Calculated properties

When Hf₂ZrTiO₈ (C222) (biaxially strained by +0.5% in the (001) plane) is calculated with PET-MAD-S 1.6+D3(BJ) (machine-learned potential) (remark: without LO-TO splitting), the highest Γ-point phonon frequency is 821 cm⁻¹.